Computed values

Within r²SCAN, TaNbB4 (Immm) is found to have a width of the energy range where the principal components of Re ε differ in sign of 0.00 eV and a ⟨ε2^inter⟩ (800–2500 nm) of 30. Within r²SCAN, YNiRuGa2 (I-4m2) is found to have a shear modulus G of 44.7 GPa, an elastic modulus of 120 GPa, a Poisson's ratio of 0.34, a mass per unit volume of 7.60 g/cc, a bulk modulus −V(∂P/∂V) of 123 GPa and an elastic anisotropy index Aᵁ of 0.48. Within r²SCAN, BaCa2Zn2Sn2 (R-3m) is found to have an interband transition threshold of 0.42 eV, an absorptance averaged over the solar spectrum in the opaque limit of 49 %, a visible light transmittance of a 10 nm film of 17 %, a width of the energy range where the principal components of Re ε differ in sign of 0.00 eV and a ⟨ε2^inter⟩ (800–2500 nm) of 12. NiHf2N2 (I4/mmm) was studied in r²SCAN, where its absorption cross section per unit volume of a small sphere in water from 400 to 700 nm equals 19 μm²/μm³ and its absorption cross section per unit volume of a small sphere in water from 700 to 1350 nm equals 12 μm²/μm³. Within r²SCAN, TaVMo6 (P4/mmm) is found to have an optical dielectric constant (real part, 633 nm) of -0.21 and an imaginary relative permittivity (2nk) at 633 nm of 29. Within r²SCAN, CeCoH5 (Cmcm) is found to have a distance to the convex hull of 8 meV atom⁻¹, an E_coh per atom of 3.38 eV/atom and a mass per unit volume of 5.55 g/cc. Within r²SCAN, Ni2RhZn4 (I4/mmm) is found to have an electric field gradient Vzz at Zn of 7.54 ×10²¹ V/m², an asymmetry parameter of the electric field gradient at Zn of 0.64, a Zn quadrupolar coupling magnitude of 22.2 MHz and a highest zero-field quadrupole resonance frequency of the Zn nuclei of 6.24 MHz. Fr2MoF5 (P4/mmm) was studied in r2SCAN+U shifted to the HSE06 gap, where its long-wavelength refractive index equals 1.56, its electronic part of the relative permittivity (εel) equals 2.43, its refractive index at 589 nm equals 1.57, its birefringence in the long-wavelength limit equals 0.006, its birefringence at 589 nm equals 0.005 and its Abbe number Vd equals 55.